[a mean-field microkinetic model on RPBE//rev-vdW-DF2 (worse than guessing on published processes)] thermal atomic layer deposition of MoSi2 on the Si-terminated (10-11) surface of hexagonal MoSi2 using sequential MoO2Cl2, SiH4 and H2 pulses, doses: 10 Pa for 2 s then 100 Pa for 10 s then 100 Pa for 10 s, with 5 s purges (remark: this model missed its lab check; some by-products' volatility is assumed; saturation is unsure, as dense layers rebuild the surface; no growth of MoSi2, with solid SiO2 favoured; that may be false, as this functional puts deposition too far uphill): net Mo loading per cycle at T = 200 °C = 0.00 atoms/nm², net Si loading per cycle at T = 200 °C = 0.0061 atoms/nm², net Mo loading per cycle at T = 400 °C = 0.038 atoms/nm², net Si loading per cycle at T = 400 °C = 0.076 atoms/nm²
[a mean-field microkinetic model on r2SCAN+rVV10//rev-vdW-DF2 (worse than guessing on published processes)] thermal ALD of Mo5Si3 on Si-terminated Mo5Si3(110) from MoI4, then SiH2Cl2, doses: 10 Pa for 2 s then 100 Pa for 10 s, with 5 s purges (remark: this model missed its lab check; growth from the precursor alone may be false; some by-products' volatility is assumed; no growth of Mo5Si3; that may be false, as this functional puts deposition too far uphill): net Mo loading per cycle at T = 400 °C = 0.049 atoms/nm², net Si loading per cycle at T = 400 °C = 0.099 atoms/nm²